Computed values

r²SCAN+rVV10 predicts that La/Sc co-doped SrTiO3 perovskite (1 La replacing Sr and 1 Sc replacing Ti per 8 f.u.) (one quasi-random cell, stress-free, space group R3) (remark: not checked against measurements) has an effective coordination number of La of 10.4, a largest displacement of La from its ideal site of 0.13 Å, a mean bond length of Ti of 1.948 Å, a shortest bond of Ti of 1.886 Å, an effective coordination number of Ti of 5.8 and a largest displacement of Ti from its ideal site of 0.10 Å.